interstitially incorporated O close to where the SiO₂ film meets the 4H-SiC(11̄00) substrate, 1.8 Å from interface 2 inside 4H-SiC, 1 C + 1 Si bonds in charge state +2, 3 Si bonds in charge state -2 / HSE06 (remark: one site in one model; a metastable level; includes a wider rearrangement of the stack; this method missed its lab check; includes rebonding) / vertical level above valence band of 4H-SiC (charge -2 to -1): 0.70 eV / relaxation energy after the vertical transition (charge -2 to -1): 1.30 eV / mass-weighted displacement ΔQ between the charge states (-1/-2): 11.4 amu^½ Å